| Compound | Theory | Minimum C-C distance [Å] |
|---|---|---|
| Σ51 (551)[1-10] symmetric tilt grain boundary in diamond-cubic C | DFT (r2SCAN) | 1.46 |